Calculated properties

Compound, Theory, Result
a Σ5(310) grain boundary in W with B in hole 1, "LDA (SIESTA, on a learned potential's structure, single-ζ)", area-specific resistance (ASR) 1.937 fΩ m²
a (20-21) grain boundary in Ru with N in hole 1 and C in hole 3 and F for its roomy atom, PET-MAD (a learned potential), segregation energy normalized by the number of defects -0.831 eV; grain boundary excess volume 1.33 Å